Simulation summary

Calculations on AlRuZr4C2 [P-6m2, #187] (under 8 GPa) with r2SCAN meta-GGA yield a unit-cell parameter a of 3.227 angstrom, a length of lattice vector c of 13.93 angstrom, a calculated density of 6.833 g/cm³, an average nearest-neighbor distance of 2.418 angstrom, a shortest Ru–X distance (X in the first shell) of 2.756 angstrom and a longest center-to-vertex distance in the Ru coordination polyhedron of 2.756 angstrom.